Calculations on a neutral N interstitial in MgIn5Se8 in I-4m2 (28-atom cell, from the pure elements) with r2SCAN+SOC (remark: doubtful: it includes the strain energy of another functional's geometry) yield a ΔEf of 2.2 eV.

Calculations on the (101) surface plane of AgPd4Ca5 in P4/mmm (d_slab = 13.7 Å) with PBEsol yield a work function of 3.4 eV.

With HSE06, we obtain for the (10-11) surface plane of CoIr in R-3m (d_slab = 6.8 Å) (remark: doubtful: the cells may be in different spin or electronic states, so their differences needn't come from the stated change) a work function of 4.8 eV.

Calculations on the (101) surface plane of U2N2Te in I4/mmm (d_slab = 7.3 Å) with HSE06 (remark: doubtful) yield an electron affinity of 1.8 eV.

Calculations on a neutral vacancy on the Hg sublattice (site 2 of 6) in Hg6SSe5 in Cm (pure-element reservoirs, 24-atom supercell) with HSE06 (remark: doubtful: it includes the strain energy of another functional's geometry) yield a ΔEf of 2.3 eV.

With r2SCAN+SOC, we obtain for the (110) surface of YbPb in P4/mmm (10.0 Å film) a work function of 3.2 eV.

With PBEsol, we obtain for a substitutional Re impurity at the Ti site in rock salt TiN in Fm-3m (substitution level 1/16) (remark: doubtful) a ΔE_sub of 4.9 eV.

Experimentally, Y2Si2O7 (γ, P21/c) has a bulk modulus of 112 GPa (ceramic). Calculations on β-Y2Si2O7 with MACE-MPA-0 (machine-learned potential) yield a bulk modulus B of 133 GPa.

With r2SCAN, we obtain for a neutral native Ca interstitial in Ga4NiCa in Pmma (supercell size: 24 atoms) a density of electronic states g(E) within roughly 0.4 eV on either side of the Fermi level of 0.318 states/eV per atom.

With PBEsol, we obtain for Cl substituting for C (site 3 of 4) in Ta5Nb2C7 in R-3m (4.76% Cl) a density of electronic states g(E) within roughly 0.4 eV on either side of the Fermi level of 0.330 states/eV per atom.

With PBEsol, we obtain for a substitutional Li impurity at the Zn site (site 6 of 6) in Zn3S2Se in Pm (substitution level 1/12) a theoretical largest gap near EF of 1.819 eV and a theoretical HOMO-LUMO gap of 0.000 eV.

With MS2, we obtain for the (100) surface plane of HgC4N2H4Br2 in C2/m (d_slab = 6.0 Å) a theoretical bandgap energy of 2.1 eV.

With BEEF-vdW, we obtain for the (100) surface plane of Pt3Co in I4/mmm (d_slab = 5.7 Å) a density of electronic states g(E) within roughly 0.2 eV on either side of the Fermi level of 1.384 states/eV per atom and a highest spin magnetic moment among all atomic sites of 2.112 μ_B.

With PBEsol, we obtain for a film, in (100) orientation, of In2ZnPd2 (thickness ≈ 10 Å, indices referred to the ordered cell, Tl substituted for the outermost In) a work function of 4.4 eV.

Calculations on a neutral Sb interstitial in In4PAs2Sb in P-4m2 (32-atom cell, from the pure elements) with LDA (remark: doubtful: it includes the strain energy of another functional's geometry) yield a ΔEf of 2.5 eV.

Calculations on a substitutional Cd impurity at the In site (6-fold site) in InSe in Pmmn (substitution level 1/12) with r2SCAN+rVV10 yield a ΔE_sub of 0.1 eV.

With HSE12s+SOC, we obtain for the (111) surface of Te in Pm-3m (10.9 Å film) (remark: doubtful: it includes the strain energy of another functional's geometry) an E_surf of 0.2 J m⁻².

Calculations on a substitutional Cl impurity at the S site (site 1 of 7) in Mo2Nb2S7Se in P3m1 (substitution level 1/21) with rev-vdW-DF2 yield a density of electronic states g(E) within roughly 0.4 eV on either side of the Fermi level of 0.351 states/eV per atom.

With r2SCAN, we obtain for In2MgSe2Te2 in C2 a Hill shear modulus of 14.49 GPa, an isotropic Young's modulus in the Voigt–Reuss–Hill (VRH) scheme of 36.98 GPa, a ν_VRH of 0.276, a longitudinal wave velocity of the polycrystalline aggregate of 3.106 km s⁻¹, a transverse acoustic velocity vT in polycrystalline form of 1.728 km s⁻¹ and a Debye temperature (elastic) of 179.3 K.

With HSE06, we obtain for Mo3GeSi5 in Imm2 a density of electronic states g(E) within roughly 0.2 eV on either side of the Fermi level of 0.053 states/eV per atom.

With r2SCAN, we obtain for the (100) surface plane of AgRaPoF in P4/nmm (d_slab = 7.0 Å) a theoretical direct band gap of 0.984 eV.

Calculations on NiGaSi2O6 in R3 with r2SCAN yield a density of electronic states g(E) within roughly 0.4 eV on either side of the Fermi level of 0.256 states/eV per atom, a spin polarisation in the vicinity of the Fermi level of -87.54 % and a highest spin magnetic moment among all atomic sites of 1.397 μ_B.

With PBEsol, we obtain for a neutral vacancy on the Pt sublattice (12-fold site) in PdPt6Ca3B2 in C2/m (supercell size: 36 atoms) a density of electronic states g(E) within roughly 0.4 eV on either side of the Fermi level of 0.279 states/eV per atom.

With PBEsol, we obtain for a substitutional W impurity at the Cr site in Ga4Cr in R-3m (substitution level 1/5) a density of electronic states g(E) within roughly 0.4 eV on either side of the Fermi level of 0.242 states/eV per atom.

With vdW-DF2, we obtain for the (110) surface of Rh5Ni in P4/mmm (7.5 Å film) a density of electronic states g(E) within roughly 0.2 eV on either side of the Fermi level of 2.119 states/eV per atom.

Calculations on a neutral vacancy on the Zr sublattice in CuIr2Zr in P4/mmm (supercell size: 32 atoms) with PBEsol yield a density of electronic states g(E) within roughly 0.4 eV on either side of the Fermi level of 0.810 states/eV per atom.

Calculations on a neutral vacancy on the Hf sublattice (site 2 of 4) in TaHf4SSe9 in P1 (supercell size: 30 atoms) with rVV10 (remark: doubtful: the cell, or its vacuum, may be too small for this result) yield a density of electronic states g(E) within roughly 0.4 eV on either side of the Fermi level of 0.148 states/eV per atom.

With PBEsol, we obtain for a film, in (110) orientation, of ZnTi2Zr3 (approximately 9 Å thick) a unit-cell edge length a of 4.299 Å, a unit-cell parameter b of 12.35 Å, an avg. NN distance rNN of 2.838 Å and a vertical distance between the top and bottom atoms of 6.488 Å.

With HSE06, we obtain for Pd substituting for Ge in Cr3Ge in Pm-3n (12.5% Pd) a density of electronic states g(E) within roughly 0.4 eV on either side of the Fermi level of 0.524 states/eV per atom.

Calculations on Zn2Zr4S in C2/m with PET-OMat-S (machine-learned potential) yield a lowest optical phonon frequency at Γ (imaginary shown as negative) of 101.5 cm⁻¹.

With HISS+SOC, we obtain for the (110) surface plane of GaSrP in Pnma (d_slab = 7.7 Å) a theoretical bandgap energy of 0.4 eV.

Calculations on the (110) surface plane of AgFeSc2 in P4/mmm (d_slab = 8.8 Å) with r2SCAN (remark: doubtful) yield a density of electronic states g(E) within roughly 0.2 eV on either side of the Fermi level of 0.872 states/eV per atom.